Ni2ReSn (No. 225) was studied in DFT-PBEsol, where its volume per atom equals 14 Å³ per atom.
O5TaV (No. 6) (under 12 GPa) was studied in GW (G0W0 from PBEsol), where its theoretical bandgap equals 2.7 eV.